DFT results

LDA predicts that R-stacked bilayer WS2 sliding from the AbA BcB to the AbA CaC configuration (ε_biaxial = +4%, registry given bottom first, anions in caps) (remark: not checked against measurements) has a lattice const. (fixed to the 1L value at this strain) of 3.256 Å, a change in electrostatic potential difference across the slab (vacuum above minus vacuum below) of 196.5 mV, a switchable 2D polarization (half the absolute change in out-of-plane dipole moment per unit area) of 0.870 pC/m, a sliding energy barrier of 20.41 meV per unit cell, an interlayer slip barrier per unit interface area of 2.223 meV Å⁻² and a peak shear stress between the layers of 606 MPa.

LDA gives a stack of α-In2Se3-type Ga2Se3 (fourfold side up), α-In2Se3-type Ga2Se3 (fourfold side down) and α-In2Se3-type Ga2Se3 (fourfold side up) (bottom to top) in AcBbA BcCaB CbAaC stacking (stacking listed bottom to top, anions in uppercase) (remark: not checked against measurements) a lattice constant set equal to that of the freestanding monolayer of 3.736 Å, an electrostatic potential step Δφ across the slab (vacuum above minus below) of 1247.5 mV and an out-of-plane polarization P_2D (positive upward) of 11.046 pC/m.

rev-vdW-DF2 predicts that bilayer α-In2Se3 (tetrahedral sides facing each other) sliding from AcBbA BcCaB to AcBbA CaAbC stacking (ε_biaxial = +2%, registry given bottom first, anions in caps) (remark: not checked against measurements; a layer's own planes slip at some shifts, so it may keep its form only by symmetry) has a lattice const. (fixed to the 1L value at this strain) of 4.138 Å, a change in electrostatic potential difference across the slab (vacuum above minus vacuum below) of -0.9 mV and a switchable 2D polarization (half the absolute change in out-of-plane dipole moment per unit area) of 0.004 pC/m.

r²SCAN+rVV10 gives an antiparallel bilayer of HfSe2 on GaSe sliding from AbbA BaC to AbbA CbA stacking (sites lettered from the bottom, anions in capitals, strained to a common lattice) (remark: not checked against measurements) an in-plane lattice constant of 3.750 Å, an equi-biaxial in-plane strain ε_∥ in GaSe of -0.03 %, an equi-biaxial in-plane strain ε_∥ in HfSe2 of 0.04 %, a change in electrostatic potential difference across the slab (vacuum above minus vacuum below) of -36.3 mV, a switchable 2D polarization (half the absolute change in out-of-plane dipole moment per unit area) of 0.161 pC/m and an interlayer binding energy (in AbbA CbA stacking) of 16.29 meV/Å².

r²SCAN+rVV10 predicts that a 5-layer stack of MoS2 in AbA BcB CbC BcB CaC stacking (stacking listed bottom to top, anions in uppercase) has a lattice constant set equal to that of the freestanding monolayer of 3.171 Å.

LDA gives ML CuInP2S6 (CuInP2S6 prototype) (biaxially strained by +4%, optimized starting from a polar structure, up-polarized) (remark: not checked against measurements) an in-plane lattice constant of 6.225 Å, a distance between the top and bottom atomic planes of 3.28 Å, an out-of-plane polarization P_2D (positive upward) of 3.860 pC/m, a change in electrostatic potential from the vacuum below to the vacuum above of 0.436 V and a mean in-plane 2D stress (positive if tensile) of 3.07 N/m.

LDA gives a 5-layer stack of BN in Ab Ca Bc Ca Ac stacking (stacking listed bottom to top, anions in uppercase) (remark: not checked against measurements) a lattice constant set equal to that of the freestanding monolayer of 2.489 Å, an electrostatic potential step Δφ across the slab (vacuum above minus below) of -149.3 mV and an out-of-plane polarization P_2D (positive upward) of -1.322 pC/m.

rev-vdW-DF2 gives R-stacked bilayer WSe2 sliding from the AbA BcB to the AbA CaC configuration (out-of-plane pressure of 0.5 GPa, stacking labeled bottom to top, anions in uppercase) (remark: not checked against measurements) a lattice constant set equal to that of the freestanding monolayer of 3.299 Å, a change in electrostatic potential difference across the slab (vacuum above minus vacuum below) of 120.9 mV, a switchable 2D polarization (half the absolute change in out-of-plane dipole moment per unit area) of 0.535 pC/m, a monolayer (1L) 2D stiffness C11 of 124.9 N/m and a monolayer (1L) 2D stiffness C12 of 22.6 N/m.

r²SCAN+rVV10 gives a bilayer of WSSe (Se-W-S from the bottom) on WSSe (S-W-Se from the bottom) sliding from AbA BaB to AbA CbC stacking (stacking listed bottom to top, anions in uppercase) (remark: not checked against measurements) a lattice constant set equal to that of the freestanding monolayer of 3.237 Å, a magnitude of the electrostatic potential step across a lone WSSe layer on this lattice of 0.716 V, an AbA BaB interlayer binding energy of 22.20 meV Å⁻², a sliding barrier E_b from the AbA BaB state of 27.69 meV per unit cell, a barrier height per area ΔE/A for sliding out of AbA BaB stacking of 3.052 meV Å⁻² and an energy barrier to leaving the AbA CbC stacking order by sliding of 1.94 meV per unit cell.

LDA predicts that a stack of MoSe2, MoSe2 and WSe2 (bottom to top) in AbA CaC AcA stacking (sites lettered from the bottom, anions in capitals, strained to a common lattice) (remark: not checked against measurements) has an in-plane lattice constant of 3.247 Å, an electrostatic potential step Δφ across the slab (vacuum above minus below) of 114.2 mV and an out-of-plane polarization P_2D (positive upward) of 1.011 pC/m.

optB86b-vdW predicts that a bilayer of H-WSTe (S-W-Te from the bottom) on MoSe2 sliding from AbA BaB to AbA CbC stacking (sites lettered from the bottom, anions in capitals, strained to a common lattice) (remark: not checked against measurements) has an in-plane lattice constant of 3.317 Å, a change in electrostatic potential difference across the slab (vacuum above minus vacuum below) of -33.8 mV and a switchable 2D polarization (half the absolute change in out-of-plane dipole moment per unit area) of 0.149 pC/m.

LDA predicts that 3L MoS2/WS2/MoS2 (AbA BcB AbA, bottom → top) (bottom-up stacking notation, uppercase anions, strained into a commensurate 1×1 cell) (remark: not checked against measurements) has an in-plane lattice constant of 3.124 Å, an electrostatic potential step Δφ across the slab (vacuum above minus below) of 0.0 mV and an out-of-plane polarization P_2D (positive upward) of 0.000 pC/m.

optB86b-vdW gives a 4-layer stack of GaSe in AbbA BccB AbbA BccB stacking (stacking listed bottom to top, anions in uppercase) (remark: not checked against measurements) a lattice constant set equal to that of the freestanding monolayer of 3.773 Å, a layer-layer binding energy per vdW interface of 18.73 meV Å⁻², an electrostatic potential step Δφ across the slab (vacuum above minus below) of -23.6 mV and an out-of-plane polarization P_2D (positive upward) of -0.209 pC/m.

rev-vdW-DF2 gives a 3-layer stack of InSe in AbbA BccB AbbA stacking (stacking listed bottom to top, anions in uppercase) (remark: not checked against measurements) a lattice constant set equal to that of the freestanding monolayer of 4.035 Å, a layer-layer binding energy per vdW interface of 15.88 meV Å⁻², an electrostatic potential step Δφ across the slab (vacuum above minus below) of 0.0 mV and an out-of-plane polarization P_2D (positive upward) of 0.000 pC/m.

rev-vdW-DF2 predicts that R-stacked bilayer MoSe2 sliding from the AbA BcB to the AbA CaC configuration (ε_biaxial = +4%, registry given bottom first, anions in caps) (remark: not checked against measurements) has a lattice const. (fixed to the 1L value at this strain) of 3.426 Å, a change in electrostatic potential difference across the slab (vacuum above minus vacuum below) of 137.0 mV, a switchable 2D polarization (half the absolute change in out-of-plane dipole moment per unit area) of 0.607 pC/m, a monolayer (1L) 2D stiffness C11 of 85.6 N/m and a monolayer (1L) 2D stiffness C12 of 19.7 N/m.

rev-vdW-DF2 gives a 3-layer stack of MoSi2N4 in AbBcBbA BaAcAaB AbBcBbA stacking (stacking listed bottom to top, anions in uppercase) (remark: not checked against measurements) a lattice constant set equal to that of the freestanding monolayer of 2.903 Å, a layer-layer binding energy per vdW interface of 25.44 meV Å⁻², an electrostatic potential step Δφ across the slab (vacuum above minus below) of 0.0 mV and an out-of-plane polarization P_2D (positive upward) of 0.000 pC/m.

LDA predicts that an antiparallel-stacked HfS2 bilayer (interlayer sliding, AbC AcB → AbC BaC) (out-of-plane pressure of 4 GPa, stacking labeled bottom to top, anions in uppercase) (remark: not checked against measurements) has a lattice constant set equal to that of the freestanding monolayer of 3.564 Å, a change in electrostatic potential difference across the slab (vacuum above minus vacuum below) of -124.9 mV, a switchable 2D polarization (half the absolute change in out-of-plane dipole moment per unit area) of 0.553 pC/m, a sliding energy barrier of 31.29 meV per unit cell, an interlayer slip barrier per unit interface area of 2.844 meV Å⁻² and a peak shear stress between the layers of 694 MPa.

r²SCAN+rVV10 predicts that an antiparallel-stacked SnSe2 bilayer (interlayer sliding, AbC AcB → AbC BaC) (ε_biaxial = -4%, registry given bottom first, anions in caps) (remark: not checked against measurements) has a lattice const. (fixed to the 1L value at this strain) of 3.663 Å, a change in electrostatic potential difference across the slab (vacuum above minus vacuum below) of -14.3 mV, a switchable 2D polarization (half the absolute change in out-of-plane dipole moment per unit area) of 0.063 pC/m, a binding energy per area between adjacent layers of 16.92 meV Å⁻², a sliding energy barrier of 14.73 meV per unit cell and an interlayer slip barrier per unit interface area of 1.268 meV Å⁻².

rev-vdW-DF2 predicts that a sliding parallel H-MoTe2 bilayer (initial stacking AbA BcB, final stacking AbA CaC) (out-of-plane pressure of 8 GPa, stacking labeled bottom to top, anions in uppercase) (remark: not checked against measurements) has a lattice constant set equal to that of the freestanding monolayer of 3.523 Å, a change in electrostatic potential difference across the slab (vacuum above minus vacuum below) of 257.2 mV, a switchable 2D polarization (half the absolute change in out-of-plane dipole moment per unit area) of 1.138 pC/m, a monolayer (1L) 2D stiffness C11 of 88.5 N/m and a monolayer (1L) 2D stiffness C12 of 19.6 N/m.

rev-vdW-DF2 gives a parallel HfS2 (top)/ZrS2 (bottom) bilayer along the AbC AbC → AbC BcA sliding path (bottom-up stacking notation, uppercase anions, strained into a commensurate 1×1 cell) (remark: not checked against measurements) an in-plane lattice constant of 3.637 Å, a change in electrostatic potential difference across the slab (vacuum above minus vacuum below) of -19.0 mV and a switchable 2D polarization (half the absolute change in out-of-plane dipole moment per unit area) of 0.084 pC/m.